Calculations on a Ni(Pt)× center (next to 2 Fe, 6 Ni and 4 Pt) in FeNi2Pt3 (space group Cmmm, orthorhombic) (36 atoms per supercell) with DFT (r2SCAN) yield an average outward breathing displacement of the defect's nearest neighbours of -0.048 Å and a largest displacement of a host atom of 0.074 Å.
With DFT (r2SCAN), we obtain for a V(Cu)× center in AgAl4Cu2 (space group R-3m, rhombohedral) (28 atoms per supercell) an average outward breathing displacement of the defect's nearest neighbours of -0.027 Å and a largest displacement of a host atom of 0.070 Å.
Calculations on a Mo(Ni)× center (next to 12 Ni) in MoNi7 (space group Fm-3m, cubic) (32 atoms per supercell) with DFT (r2SCAN) yield an average outward breathing displacement of the defect's nearest neighbours of 0.013 Å and a largest displacement of a host atom of 0.013 Å.
Calculations on a V(P)× center in AlBaO8P2 (space group P-3m1, trigonal) (36 atoms per supercell) with DFT (r2SCAN) yield an average outward breathing displacement of the defect's nearest neighbours of -0.575 Å and a largest displacement of a host atom of 1.291 Å.
Calculations on a V(C)× center (next to 3 Hf and 3 Ta) in As2C2HfTa3 (space group P3m1, trigonal) (32 atoms per supercell) with DFT (r2SCAN) yield an average outward breathing displacement of the defect's nearest neighbours of 0.038 Å and a largest displacement of a host atom of 0.061 Å.
Calculations on a V(Al)× center (site 3 of 5) in Al12GaZn3 (space group P4/mmm, tetragonal) (32 atoms per supercell) with DFT (r2SCAN) yield an average outward breathing displacement of the defect's nearest neighbours of -0.052 Å and a largest displacement of a host atom of 0.090 Å.
With DFT (PBEsol), we obtain for a V(Co)× center in CoSb2Y (space group P4/nmm, tetragonal) (32 atoms per supercell) an average outward breathing displacement of the defect's nearest neighbours of -0.149 Å and a largest displacement of a host atom of 0.161 Å.
Calculations on a V(Zn)× center in Cu7Zn (space group Fm-3m, cubic) (32 atoms per supercell) with DFT (r2SCAN) yield an average outward breathing displacement of the defect's nearest neighbours of -0.044 Å and a largest displacement of a host atom of 0.044 Å.